## ordered In₀.₁₂₅Al₀.₈₇₅N (space group No. 8), W-for-Al substitution, an ordered alloy, on the 4b site with 4 N neighbours at a mean 1.90 Å
HSE06 results
zero-phonon transition energy for electron capture by the q = +2 defect: 2.34 eV
reorganization energy for electron capture by the q = +2 defect: 0.79 eV
average phonon energy ⟨ħω⟩ for electron trapping at a defect of charge +2: 93 meV
lower bound on the Huang–Rhys factor S for electron capture in charge state +2: 8.5
classical barrier height Eb for radiationless electron capture at defect charge +2: 0.76 eV
PL peak position for radiative electron capture by the +2 charge state: 1.55 eV

## interstitial H in amorphous Ga2O3, charge +1, as a hydroxyl whose O is bonded to Ga at 1.85 Å, Ga at 1.93 Å, with the next O 1.52 Å from H
r²SCAN results
remark: a learned potential made the glass; this method's wavenumbers just missed their lab check
harmonic vibrational frequency of the O-H stretch: 2610 1/cm
O–H distance: 1.021 Å
q_Bader(H): 0.62 e

## initially bare Si(111), with adatoms and rest atoms (2×2), after adsorbing 3.9 H per nm², reaction 1/2 H2(g) → H(surface), 1.53 nm² cell
HSE06//r2SCAN+rVV10 results
remark: r2SCAN+rVV10 missed its lab check on metals
integral reaction energy at this coverage, averaged from zero coverage: -0.97 eV
mean energy change of the reaction on going from 2.6 nm⁻² to this coverage: -0.66 eV

## gas-phase dissociative ionization e⁻ + LaCl2(NHMe) → LaCl2 + NHMe⁺ (rearranged) + 2 e⁻
B2GP-PLYP-D3(BJ)//ωB97X-D3(BJ) results
remark: not checked against measurements
thermodynamic threshold energy at 0 K: 9.84 eV

## Ge, Zn at a substitutional site, charge -2, no free-carrier scattering, 1e20 defects/cm³
HSE06 (partly with r2SCAN force constants) + T-matrix and Boltzmann transport results
remark: the same calculation in r2SCAN missed its lab check on dopants that give free carriers
mean inverse phonon lifetime at 0.5 THz from defect-induced force-constant changes alone: 0.025 ns⁻¹
mean inverse phonon lifetime at 1 THz from defect-induced force-constant changes alone: 0.45 ns⁻¹
mean inverse phonon lifetime at 1.5 THz from defect-induced force-constant changes alone: 3.5 ns⁻¹
mean inverse phonon lifetime at 2 THz from defect-induced force-constant changes alone: 53 ns⁻¹
mean inverse phonon lifetime at 3 THz from defect-induced force-constant changes alone: 40 ns⁻¹
mean inverse phonon lifetime at 4 THz from defect-induced force-constant changes alone: 10 ns⁻¹

## clean Ru(0001), reaction Ru(dmbd)(CO)3 → Ru(dmbd)(CO)3* (between the inhibitors; Ru(dmbd)(CO)3 = tricarbonyl(2,3-dimethylbutadiene)ruthenium) at a full inhibitor layer of ethanol (bound by EtOH → C2H5O* + ½ H2; 5.7 per nm²), less one molecule per cell,, 1.57 nm² cell
r2SCAN+rVV10 results
remark: not checked against measurements; the inhibitors move aside, over an unknown barrier; the top may be a constrained point on the way into the layer
transition-state level, with the zero of energy at the separated reactants: 0.73 eV
activation energy Ea referenced to the adsorbed state: 1.17 eV

## a-SiO₂ slab with 4.1 surface OH per nm², reaction [C2H3O2]* + Hf(NEtMe)4 → NEtMe* + [C2H3O2]Hf(NEtMe)3 (Hf(NEtMe)4 = tetrakis(ethylmethylamido)hafnium) at a full inhibitor layer of acetic acid (bound by AcOH + OH* → C2H3O2* + H2O; 3.4 per nm²), less one molecule per cell,, 1.45 nm² cell, gas at 10 Pa
transition-state theory on optB88-vdW//r2SCAN+rVV10 results
remark: not checked against measurements; from a constrained structure, not a true saddle; one patch of a glass that a learned potential made; the slab has a lower form; with estimated vibrations
log₁₀ of the net reaction rate per surface site (s⁻¹) at 150 °C, side reactions ignored: -1.6
log₁₀ of the net reaction rate per surface site (s⁻¹) at 250 °C, side reactions ignored: -2.8
log₁₀ of the net reaction rate per surface site (s⁻¹) at 350 °C, side reactions ignored: -3.6

## indium-doped wurtzite AlN (16.7% of cation sites), (0001) film at 0% biaxial strain, one quasi-random Al40In8N48 cell
HSE06 on r2SCAN+rVV10 geometries results
remark: this method missed its lab check
calculated Eg (counting any defect levels): 4.20 eV

## GaAs, Sn-for-Ga substitution, charge +1, atom: Ga with 4 As at 2.44 to 2.47 Å, 4.1 Å from the defect
r²SCAN results
ground-state Bader charge of Ga: 0.67 e
Ga Bader charge variation ΔQ with respect to the perfect lattice: 0.00 e

## orthorhombic (oIII, Pca2_1) HfO₂ with 3.12% of its oxygen sites left vacant without charge compensation, (001) film at 0% biaxial strain, Hf32O62 cell, uniform polarization reversal through the tetragonal structure
LDA results
remark: the same calculation in r2SCAN+rVV10 missed its lab check; real films switch at far lower fields
intrinsic coercive field from the maximum slope of the switching path, forward: 18.9 MV/cm
ideal coercive field from the steepest point of the switching energy profile, backward: 18.5 MV/cm

## amorphous InGaZnO4, O atom (bonded to 1 Ga and 3 Zn; to 1 In, 1 Ga and 3 Zn without the defect; 2.77 Å from the defect) at an O vacancy (charge +2; the missing O was bonded to 2 In, 1 Ga and 1 Zn; nearest metals Ga at 2.2 Å, Zn at 2.4 Å, In at 2.4 Å, In at 3.0 Å and Zn at 3.4 Å)
LAK on r2SCAN geometries results
remark: such values missed their lab check; a learned potential made the glass
C_Q(¹⁷O): 2.33 MHz

## fluorinated (-111) facet of m-ZrO₂ carrying 18.0 F per square nanometre, reaction Zr* + 4 F* + TMEDA(g) → Zr vacancy + ZrF4(TMEDA)(g) (TMEDA = tetramethylethylenediamine) at a top Zr atom (originally bonded to already come out onto the surface, 6.4 Å from its site, and has 6 F), in a rebuilt form of the surface, 1.33 nm² cell
r2SCAN+rVV10 results
remark: not checked against measurements; the surface has many rebuilt forms, and lower ones may exist; the surface is metastable, as it has a lower form
overall reaction energy, normalised to the number of atoms removed: 0.49 eV

## bond-breaking step CH₃OH* → CH₃O* + hydrogen adatom on rhodium (111) with a preadsorbed CO density of 6.0 nm⁻², 1.01 nm² cell
rev-vdW-DF2 results
transition-state O–H bond length for the bond being broken: 1.58 Å
modulus of the imaginary harmonic frequency of the transition structure on a rigid slab: 565 1/cm
net Bader charge of the adsorbate at the transition state: -0.17 e
ZPE(TS) − ZPE(reactant state): -0.24 eV

## 4H-SiC (space group No. 186), Co-for-Si substitution, on the hexagonal site of Si, net spin 3 μB at charge 0 and 4 μB at charge -1, in a metastable form at charge 0
HSE06 results
remark: the spin is unsure
(0/1-) level relative to the valence band maximum: 0.86 eV
(0/1-) level's depth below the conduction band minimum: 2.28 eV

## gas-phase reaction MgCl(OiPr) → MgCl + OiPr
a collision-limit estimate on ωB97M-V//PBE0-D3(BJ) results
remark: not checked against measurements
log10 k∞ (s⁻¹), upper bound, 200 °C: -26.1
log10 k∞ (s⁻¹), upper bound, 300 °C: -18.3
log10 k∞ (s⁻¹), upper bound, 400 °C: -12.9

## clean Co(0001), ordered monolayer of the amine C12H27N (R-NH2 → RNH2*, R = dodecyl), 3.81 molecules per nm², 1 per cell
rev-vdW-DF2 results
remark: not checked against measurements
energy of reaction per attached molecule starting from the unfunctionalised substrate and the gas (negative if downhill): -1.73 eV
grafting energy per unit area from the vapour onto the ungrafted surface (negative = favourable): -6.6 eV/nm²
bare-substrate work function: 5.22 eV

## β-Si3N4(0001) with 6.0 NH2 and 6.0 NH per nm², band of the N-H stretch of hydrogen-bonded NH2 bonded to Mo and Si (one mode per cell) at the reacting site after the step Mo(CO)6 → Mo(CO)5* + CO, 1.5 nm² cell
PBEsol results
remark: the product may have lower forms
mean bond distance of the stretching bonds: 1.044 Å

## the reaction SiCl3CH2CHCH2* → CH2CHCH2* + SiCl3* on Si-terminated NiSi2(111)
harmonic transition-state theory on RPBE//rev-vdW-DF2 results
base-10 logarithm of the forward reaction rate constant in s⁻¹ at 200 °C: -2.6
base-10 logarithm of the forward reaction rate constant in s⁻¹ at 300 °C: 0.2
base-10 logarithm of the forward reaction rate constant in s⁻¹ at 400 °C: 2.2
log10 of the backward rate constant in site⁻¹ s⁻¹ at 300 °C and unit coverages: -2.4
base-10 logarithm of the reactive sticking coefficient at 300 °C: -19.7

## HfO₂(-111) (monoclinic, clean surface), surface Hf atom (bonded to 6 O, and to O of the adsorbate; 1.3 Å below the adsorbate-free surface's top heavy atom; one of 2 alike) beside intact adsorbed HCOOH, coverage 0.76 per nm²
PBEsol ΔSCF on r2SCAN+rVV10 geometries results
remark: its lab check passed, but had no case like this; its calibration, in a metal, may not carry over; at best metastable, as a reacted form is lower; less sure for a transition metal in a compound
Hf 4f7/2 BE (vs. E_vac of the adsorbate-free surface, one-point calibration to experiment): 21.28 eV

## dissociative electron capture by gaseous LaCl₂(SH) to give LaCl(SH) + Cl⁻
PBE0-D3(BJ)//ωB97X-D3(BJ) results
remark: not checked against measurements
thermodynamic threshold energy at 0 K: 1.74 eV

## Si₃₂C₁₆O₄₈H₃₂ supercell representing OSG (SiCOH) with one CH₂ bridge per three oxygen bridges, one H2O molecule, at one cell's lowest site, centred 2.35 Å from the nearest atom of the undisturbed glass, closest contact H to O 2.20 Å
r2SCAN on r2SCAN+rVV10 geometries results
remark: not checked against measurements; the glass is a bond-switching model
incorporation energy relative to the isolated gas species (negative if bound): -0.43 eV

## reaction Ir(MeCp)(chd)* → Ir(cyclo[CH2CHCHCHCHCH])(MeCp)* + H* on Ir(111) precovered with 7.4 O per nm², 1.61 nm² cell, chd: 1,3-cyclohexadiene
harmonic transition-state theory on rev-vdW-DF2 results
remark: this method missed its lab check on clean surfaces' barriers; an adsorbed state may be short-lived; may be too fast, as any rise to the separated fragments isn't counted
base-10 logarithm of the forward reaction rate constant in s⁻¹ at 200 °C: 10.6
base-10 logarithm of the forward reaction rate constant in s⁻¹ at 300 °C: 11.1
base-10 logarithm of the forward reaction rate constant in s⁻¹ at 400 °C: 11.4

## dissociation of adsorbed HCHO into adsorbed HCO and H on Mo/Si-terminated tetragonal MoSi₂(110)
rev-vdW-DF2 results
transition-state C–H bond length for the bond being broken: 1.76 Å
modulus of the imaginary harmonic frequency of the transition structure on a rigid slab: 779 1/cm
net Bader charge of the adsorbate at the transition state: -1.79 e
ZPE(TS) − ZPE(reactant state): -0.14 eV

## gas-phase dissociation SiI(NMe2)3⁺ → SiI(NMe2)2 + NMe2⁺
ωB97M-V//ωB97X-D3(BJ) results
remark: not checked against measurements; a ground state's spin is unsure; the ion is taken intact, though it has a lower isomer
fragmentation energy at 0 K: 5.31 eV

## the gas-phase reaction MoO3 → MoO2 + O
r2SCAN-D4//PBE0-D3(BJ) results
remark: not checked against measurements
enthalpy change for the reaction at 298 K: 593.5 kJ/mol

## butane adsorbed on bare Cu(111), coverage 1.14 per nm², intact
rev-vdW-DF2 results
remark: the same calculation in r2SCAN+rVV10 missed its lab check
adsorption energy (negative if bound): -0.40 eV

## clean Mo(110), reaction Ru(tmm)(CO)3 → C7H5O3Ru* + H* (by C-H scission; Ru(tmm)(CO)3 = tricarbonyl(trimethylenemethane)ruthenium) at a full inhibitor layer of (dimethylamino)trimethylsilane (bound by SiMe3(NMe2) → SiC5H14N* + ½ H2; 2.0 per nm²), 1.54 nm² cell, gas at 10 Pa
transition-state theory on optB88-vdW//r2SCAN+rVV10 results
remark: not checked against measurements; from a constrained structure, not a true saddle; its electronic state is in doubt; the top may be a constrained point on the way into the layer; with estimated vibrations
log₁₀ of the net reaction rate per surface site (s⁻¹) at 150 °C, side reactions ignored: -5.5
log₁₀ of the net reaction rate per surface site (s⁻¹) at 250 °C, side reactions ignored: -4.8
log₁₀ of the net reaction rate per surface site (s⁻¹) at 350 °C, side reactions ignored: -4.2

## clean W(110), reaction MoCp2H2 → MoC10H10* + H* + H* (in which further bonds part too; MoCp2H2 = bis(cyclopentadienyl)dihydridomolybdenum), 1.13 nm² cell
RPBE//r2SCAN+rVV10 results
remark: not checked against measurements; other bonds change too; the path is probably at a poor site
ΔE, separated reactants → adsorbed products: -1.79 eV

## Ti5Si3 (space group P63/mcm), Ni migration by the vacancy mechanism, on Ti's site, paired with a vacancy of Ti
r²SCAN results
remark: not checked against measurements; a lower electronic state may exist; activation energies built on it missed their lab check
Em along [001]: 2.50 eV
maximum saddle-point energy of the dopant-moving jumps, with the lowest dopant–vacancy pair as zero: 1.71 eV

## amorphous In-Ga-Zn oxide (In:Ga:Zn = 1:1:2), nearest metal to an H on metal at an O vacancy holding one H (charge +1)
r2SCAN ΔSCF results
remark: not checked against measurements; a learned potential made the glass; without the cell's charged background, about 0.2 eV higher per unit of positive charge; some sites include a lasting rearrangement of the glass
Ga 2p BE shift vs. the defect-free film's Ga mean (average of 5 Ga sites): 0.30 eV
lowest Ga 2p binding energy shift among 5 Ga sites with respect to the Ga average in the defect-free film: 0.02 eV
Ga 2p core-level shift (CLS) from the mean Ga 2p BE of the defect-free film, maximum across the 5 sites that are Ga: 0.60 eV
Zn 2p BE shift vs. the defect-free film's Zn mean (average of 9 Zn sites): 0.29 eV
lowest Zn 2p binding energy shift among 9 Zn sites with respect to the Zn average in the defect-free film: -0.30 eV
Zn 2p core-level shift (CLS) from the mean Zn 2p BE of the defect-free film, maximum across the 9 sites that are Zn: 0.55 eV

## amorphous mixed oxide of indium, gallium and zinc in the atomic proportions 2:2:1, O atom (neighbours In at 2.15 Å (which has 6 O), In at 2.21 Å (5 O), In at 2.34 Å (5 O), In at 2.40 Å (5 O); 2.6 Å from the defect) at interstitial H (charge -1; as H on metal; nearest metals In at 1.9 Å, In at 2.0 Å, In at 2.2 Å, Zn at 2.9 Å and Ga at 3.2 Å)
r2SCAN ΔSCF results
remark: not checked against measurements; a learned potential made the glass; usually not the lowest form at this charge; without the cell's charged background, about 0.2 eV higher per unit of positive charge
O 1s XPS binding energy shift vs. the mean over O atoms in the defect-free film: -0.44 eV

## amorphous mixed oxide of indium, gallium and zinc in the atomic proportions 3:1:2, Zn atom (bonded to 4 O; 3.82 Å from the defect) at an O vacancy holding one H (charge +1; as H on metal; the missing O was bonded to 2 In, 1 Ga and 1 Zn; nearest metals In at 2.0 Å, In at 2.2 Å, Ga at 2.3 Å, Zn at 2.9 Å and Ga at 3.3 Å)
LAK on r2SCAN geometries results
remark: such values missed their lab check; a learned potential made the glass
⁶⁷Zn quadrupolar coupling constant C_Q: -25.6 MHz